Task: estimate the LDA result for trigonal SnReS<sub>2</sub>Se<sub>2</sub> (P3m1).
Answer: Fermi-level density of states 0.514 states/eV per atom

Task: estimate the LDA result for orthorhombic WMn (Cmmm) (strained +1.12% in shear between [100] and [001]).
Answer: Fermi-level density of states 0.913 states/eV per atom, mean Fermi speed 4.432 10⁵ m/s, DOS spin polarization near E<sub>F</sub> 38.07 %, max. atomic spin moment m<sub>s</sub> 1.283 Bohr magnetons, strain-induced change in total energy 0.763 meV/atom and shearing stress (τ) 1.671 GPa

Task: estimate the AM05 result for trigonal V<sub>4</sub>In<sub>2</sub>BO (P-3m1).
Answer: Fermi-level density of states 0.720 states/eV per atom

Q: What does PBEsol give for orthorhombic BaGe (Cmcm) (under uniaxial strain of +1% in the [001] direction)?
A: The Fermi-level density of states is 0.345 states/eV per atom, the strain-induced change in total energy is 0.373 meV/atom and the σ (uniaxial, tension positive) is 0.538 GPa.

Q: What does PBEsol+SOC give for BaAg2As2 (I4/mmm)?
A: The Fermi-level density of states is 0.440 states/eV per atom.

Task: estimate the r2SCAN result for cubic SrNbO<sub>3</sub> (Pm-3m).
Answer: Fermi-level density of states 0.247 states/eV per atom

Task: estimate the LDA result for FeCo2Ni3 (C2/m) (at 20 GPa).
Answer: Fermi-level density of states 1.179 states/eV per atom, DOS spin polarization near E<sub>F</sub> -63.29 % and max. atomic spin moment m<sub>s</sub> 2.370 Bohr magnetons

Q: What does optB86b-vdW give for TaN (P-62m)?
A: The Fermi-level density of states is 0.093 states/eV per atom.